compound; symmetry; functional; hole mass (harmonic mean over directions) [m_e]
AlIn₃P₄; No. 215; DFT (PBEsol); 0.207